According to PET-OMAD-S (machine-learned potential), AgAl7 (space group Pmmm) has a ΔHf of 0.00 eV per atom.
At the r2SCAN+SOC level, AgLa2Y (space group I-4m2) shows a ΔHf of 0.05 eV per atom.
At the TM level, ScPtP (space group F-43m) shows a ΔHf of -0.99 eV per atom.
According to DFT-PBEsol, Mg3WN3 (space group Cmcm) has a ΔHf of -0.68 eV per atom.
At the SCAN level, Cu2Si (space group Fm-3m) shows a ΔHf of 0.06 eV per atom.
According to PET-OMat-S (machine-learned potential), NaMgAs (space group F-43m) has a ΔHf of -0.55 eV per atom.
At the DFT-PBEsol level, IrRuPt2O8 (space group Immm) (remark: doubtful) shows a ΔHf of -0.77 eV per atom.
According to DFT-r2SCAN, YAlH6 (space group R-3m) has a ΔHf of -0.19 eV per atom.
According to RPA@r2SCAN, Al2BN2P (space group Imm2) has a ΔHf of -0.96 eV per atom.
At the DFT-r2SCAN level, HgZn2Te3 (space group Imm2) shows a ΔHf of -0.44 eV per atom.
According to r2SCAN+SOC, Ca4Mg4SnGe3 (space group I4mm) has a ΔHf of -0.62 eV per atom.
According to DFT-r2SCAN, Ti2GaSn (space group I-4m2) has a ΔHf of -0.40 eV per atom.
At the DFT-PBEsol level, aluminum orthoniobate (space group F-43m) shows a ΔHf of -2.80 eV per atom.
According to MACE-MPA-0+D3(BJ) (machine-learned potential), Cd4PbTe5 (space group R3m) has a ΔHf of -0.29 eV per atom.
According to DFT-r2SCAN, Be2CdHgS4 (space group I-4) has a ΔHf of -0.85 eV per atom.
At the MACE-MPA-0 (machine-learned potential) level, Ta3W2Ti (space group Cmm2) shows a ΔHf of 0.01 eV per atom.